[r2SCAN meta-GGA] Ti2Ni2Sn (P4/mbm): product of resistivity and electron mean free path along the least favourable axis = 30.4 ×10⁻¹⁶ Ω m²
[r2SCAN shifted to the HSE06 gap] Cs2Hg2F7 (P-1): direct optical absorption onset E_onset at 10 μm⁻¹ = 0.83 eV, ideal solar cell efficiency η (thickness L = 0.5 μm, direct absorption) = 21.5 %
[r2SCAN meta-GGA] RuRhGa2 (Fm-3m): reflectivity for light of wavelength 450 nm = 53 %, reflectivity for light of wavelength 550 nm = 43 %, reflectivity for light of wavelength 633 nm = 40 %, reflectivity for light of wavelength 650 nm = 40 %
[r2SCAN meta-GGA] SrAuZn2Ge (I4mm): elastic stiffness C11 = 132 GPa, elastic stiffness C12 = 23.8 GPa, elastic stiffness C13 = 56.0 GPa, elastic stiffness C33 = 119 GPa, elastic stiffness C44 = 35.3 GPa, elastic stiffness C66 = 25.7 GPa
[r2SCAN meta-GGA] Mg4Ag15Sn (P4/mmm): unscreened free-electron (Drude) plasma energy = 7.24 eV, unscreened plasma energy (minimum over polarisation directions) = 6.78 eV, first (lowest) plasmon energy = 7.48 eV, −Re(ε)/Im(ε) at a wavelength of 633 nm = 3.8, α_s (opaque sample) = 16 %, T_vis of a 10 nm film = 49 %
[r2SCAN meta-GGA] SrRhPtGa2 (P4/nmm): N_4d(E_F) of Sr in states/(eV·Sr atom) = 0.30, N_4d(E_F) of Rh in states/(eV·Rh atom) = 0.30, N_5d(E_F) of Pt in states/(eV·Pt atom) = 0.25, N_4s(E_F) of Ga in states/(eV·Ga atom) = 0.064, N_4p(E_F) of Ga in states/(eV·Ga atom) = 0.41
[r2SCAN meta-GGA] KPN2 (I-42d): compression modulus = 151 GPa
[r2SCAN+U] Li4LaCu3F12 (Im-3): ε′(633 nm) = 2.7, optical dielectric constant (imaginary part, 633 nm) = 0.00
[r2SCAN meta-GGA] TmRhIn (P-62m): compression modulus = 112 GPa
[r2SCAN+rVV10] Ac2GeTe (R-3m): ε_2^inter(0.5 eV) = 13, ε_2^inter(0.75 eV) = 10, ε_2^inter(1 eV) = 9.5, ε_2^inter(1.25 eV) = 9.8, ε_2^inter(1.5 eV) = 9.4, ε_2^inter(2 eV) = 6.8
[r2SCAN meta-GGA] CoNi2Pt (P4/mmm): ε_2^inter(3 eV) = 15, ε_2^inter(5 eV) = 5.8
[r2SCAN meta-GGA] Sn2AsP (Amm2): modulus of elasticity in shear = 37.4 GPa, elastic modulus = 93.4 GPa, transverse contraction ratio = 0.25, crystallographic density D_x = 6.02 g/cm³, bulk modulus −V(∂P/∂V) = 58.0 GPa, universal anisotropy index A^U = 1.4
[r2SCAN meta-GGA] Zr2Rh2Ga (Immm): ħω_p = 4.29 eV, RMS Fermi velocity = 4.04 ×10⁵ m/s, product of electrical resistivity ρ and carrier mean free path λ = 12.2 ×10⁻¹⁶ Ω m², lowest free-carrier plasma energy = 3.21 eV, maximum plasma energy ħω_p = 5.18 eV, product of bulk resistivity and mean free path (ρ_0λ) along the optimal axis = 9.20 ×10⁻¹⁶ Ω m²
[r2SCAN meta-GGA] Sr2Ir5Ge4 (Fmmm): product of resistivity and electron mean free path along the least favourable axis = 59.0 ×10⁻¹⁶ Ω m²
[r2SCAN meta-GGA] CaNbIr2Al (I-4m2): E_f = -0.71 eV per atom
[HSE06 hybrid DFT] KV2IO8 (C2/m): theoretical min. direct gap = 2.96 eV, theoretical band gap including spin-orbit coupling = 2.42 eV, theoretical spin-orbit-corrected direct band-gap energy = 2.86 eV
[r2SCAN+U] gadolinium nickelate (GdNiO3) (R-3c): N_5d(E_F) of Gd in states/(eV·Gd atom) = 0.011, N_4f(E_F) of Gd in states/(eV·Gd atom) = 0.003, N_3d(E_F) of Ni in states/(eV·Ni atom) = 0.17, N_2p(E_F) of O in states/(eV·O atom) = 0.12
[r2SCAN+rVV10] Ru4H3BC12O12 (Cm): n(C 2p) per atom summed over filled states = 2.1, occupied C 2p band center relative to the valence band maximum = -5.85 eV, n(O 2p) per atom summed over filled states = 4.4, occupied O 2p band center relative to the valence band maximum = -6.05 eV
[r2SCAN+rVV10] C10H10Cl2N2Si (P-1): n(C 2p) per atom summed over filled states = 2.8, occupied C 2p band center relative to the valence band maximum = -5.00 eV, n(Cl 3p) per atom summed over filled states = 5.5, occupied Cl 3p band center relative to the valence band maximum = -1.12 eV
[r2SCAN meta-GGA] Fe4Rh15Ir (P4/mmm): average Bader volume per Fe atom = 9.9 Å3, average Bader volume per Rh atom = 14.4 Å3, average Bader volume per Ir atom = 15.1 Å3
[r2SCAN+rVV10] K3Pu3SnS8 (R-3m), 119Sn Mössbauer spectrum: δ(Sn) relative to CaSnO3 or SnO2 = 1.70 mm/s, ΔE_Q(Sn) = 0.08 mm/s, principal EFG component V_zz at the Sn site = -0.92 ×10²¹ V/m², electric field gradient asymmetry η at the tin nucleus = 0.00
[r2SCAN+U+rVV10 shifted to the HSE06 gap] Rb2LiTiBr6 (C2/m): n_∞ = 1.84, electronic dielectric constant = 3.40, index of refraction at 589 nm = 1.90, static electronic birefringence = 0.032, optical anisotropy Δn (589 nm) = 0.046, direct optical absorption onset E_onset at 1 μm⁻¹ = 2.67 eV
[r2SCAN meta-GGA] ZrTiAs (I4/mmm): Ti NQCC (absolute value) = 18.1 MHz, highest Ti NQR frequency = 3.88 MHz, principal EFG component V_zz at the As site = 1.55 ×10²¹ V/m², electric field gradient asymmetry η at the arsenic nucleus = 0.00, As NQCC (absolute value) = 11.6 MHz, highest As NQR frequency = 5.82 MHz
[r2SCAN meta-GGA] Y2AgSn3 (Fmmm): N_4d(E_F) of Y in states/(eV·Y atom) = 0.54, N_4d(E_F) of Ag in states/(eV·Ag atom) = 0.040, N_5s(E_F) of Sn in states/(eV·Sn atom) = 0.060, N_5p(E_F) of Sn in states/(eV·Sn atom) = 0.25
[r2SCAN+rVV10] Ba2SrPd4Bi3 (P-4m2): ħω_p = 2.81 eV, RMS Fermi velocity = 4.17 ×10⁵ m/s, product of electrical resistivity ρ and carrier mean free path λ = 27.7 ×10⁻¹⁶ Ω m², lowest free-carrier plasma energy = 2.01 eV, maximum plasma energy ħω_p = 3.14 eV, product of bulk resistivity and mean free path (ρ_0λ) along the optimal axis = 22.0 ×10⁻¹⁶ Ω m²
[r2SCAN meta-GGA] Ti2FePdSb2 (I-42d): net magnetization = 0.00 μB/atom
[r2SCAN meta-GGA] Ba2Mg3Pt2 (C2/m): unscreened free-electron (Drude) plasma energy = 3.18 eV, unscreened plasma energy (minimum over polarisation directions) = 2.67 eV, first (lowest) plasmon energy = 7.12 eV, −Re(ε)/Im(ε) at a wavelength of 633 nm = 0.47, α_s (opaque sample) = 42 %, T_vis of a 10 nm film = 38 %
[r2SCAN meta-GGA] Ni5InSb (P4/mmm), 121Sb Mössbauer spectrum: Sb IS vs. InSb = 2.39 mm/s, Sb quadrupole coupling constant = 1.39 mm/s, principal EFG component V_zz at the Sb site = -3.17 ×10²¹ V/m², electric field gradient asymmetry η at the antimony nucleus = 0.00
[HSE06 hybrid DFT] MgFe2O2(BO3) (Pbam): theoretical min. direct gap = 1.72 eV
[r2SCAN+U] Cu2CoTeO6 (C2/c): V/N = 11.2 Å^3/atom
[r2SCAN+rVV10] BiSbO3 (R-3): average Bader volume per Bi atom = 18.7 Å3, average Bader volume per Sb atom = 18.6 Å3, average Bader volume per O atom = 13.6 Å3
[r2SCAN meta-GGA] BaSrAgAu (F-43m): Bader partial charge averaged over Ba sites = 1.15 e, Bader partial charge averaged over Sr sites = 1.33 e, Bader partial charge averaged over Ag sites = -1.07 e, Bader partial charge averaged over Au sites = -1.41 e